optB86b-vdW gives TeI3Cl in Pmn21 a total magnetic moment per atom of 0.00 Bohr magnetons per atom.